First-principles data

Within PBEsol+SOC, NaFePb2O6 (R3) is found to have a density of states within about 0.2 eV of the Fermi level of 0.333 states/eV per atom, a largest spin moment on one atom of 1.975 μB and a largest orbital moment on one atom, in size of 0.004 μB. Within HSE, SrNi2In2 (#139) is found to have a density of states within about 0.2 eV of the Fermi level of 0.511 states/eV per atom, a shear modulus (Hill average) of 23.47 GPa, a Young's modulus (Hill average) of 63.25 GPa, an elastic constant C11 of 98.42 GPa, an elastic constant C12 of 49.07 GPa and an elastic constant C13 of 58.65 GPa. Sc3MnIn2 (#123) was studied in PBEsol+SOC, where its density of states within about 0.2 eV of the Fermi level equals 0.827 states/eV per atom, its largest spin moment on one atom equals 0.991 μB and its largest orbital moment on one atom, in size equals 0.009 μB. TiVC (#8) was studied in HSE, where its density of states within about 0.2 eV of the Fermi level equals 0.499 states/eV per atom.